Task: estimate the r²SCAN result for Cu1 Rh1 S4 Si1 (Imma, #74).
Answer: bulk over shear modulus 1.78, longitudinal sound speed 6.58 km/s, transverse sound speed 3.73 km/s, mean sound speed 4.15 km/s, Debye temperature 485 K and minimum lattice thermal conductivity 1.2 W/(m K)

Task: estimate the r²SCAN result for Ag1 Sc1 Se3 Sn1 (Cmcm, #63).
Answer: bulk over shear modulus 1.95, longitudinal sound speed 3.49 km/s, transverse sound speed 1.93 km/s, mean sound speed 2.15 km/s, Debye temperature 218 K and minimum lattice thermal conductivity 0.48 W/(m K)

Task: estimate the r²SCAN result for cubic barium bismuthate (Fm-3m, #225).
Answer: bulk over shear modulus 2.00, longitudinal sound speed 5.08 km/s, transverse sound speed 2.78 km/s, mean sound speed 3.10 km/s, Debye temperature 362 K and minimum lattice thermal conductivity 0.91 W/(m K)

Task: estimate the r²SCAN result for Al1 O1 Sc1 Y2 (P4/mmm, #123) (remark: metallic, and in good metals electrons carry most of the heat).
Answer: bulk over shear modulus 1.57, longitudinal sound speed 6.21 km/s, transverse sound speed 3.64 km/s, mean sound speed 4.04 km/s, Debye temperature 445 K and minimum lattice thermal conductivity 1.0 W/(m K)

Q: What does r²SCAN give for Bi1 Ca1 O6 Sb1 (P-31c, #163)?
A: The bulk over shear modulus is 1.99, the longitudinal sound speed is 5.21 km/s, the transverse sound speed is 2.85 km/s, the mean sound speed is 3.18 km/s, the Debye temperature is 393 K and the minimum lattice thermal conductivity is 1.0 W/(m K).

Q: What does r2SCAN+rVV10 give for C16H20N8O8Zn (P-1)?
A: The bulk over shear modulus is 2.41, the longitudinal sound speed is 4.16 km/s, the transverse sound speed is 2.15 km/s, the mean sound speed is 2.41 km/s, the Debye temperature is 341 K and the minimum lattice thermal conductivity is 1.1 W/(m K).

Q: What does r²SCAN give for YbMo2Al4 (I4/mmm) (remark: metallic, and in good metals electrons carry most of the heat)?
A: The bulk over shear modulus is 1.51, the longitudinal sound speed is 6.18 km/s, the transverse sound speed is 3.66 km/s, the mean sound speed is 4.06 km/s, the Debye temperature is 469 K and the minimum lattice thermal conductivity is 1.1 W/(m K).

Q: What does r2SCAN+rVV10 give for As3 Ga5 Se3 (Pmm2, #25)?
A: The bulk over shear modulus is 1.72, the longitudinal sound speed is 4.32 km/s, the transverse sound speed is 2.47 km/s, the mean sound speed is 2.75 km/s, the Debye temperature is 285 K and the minimum lattice thermal conductivity is 0.63 W/(m K).